DFT results

| crystal | space group | method | bulk elastic modulus [GPa] |
|---|---|---|---|
| TiCr2GaC2 | P63/mmc | r2SCAN | 175 |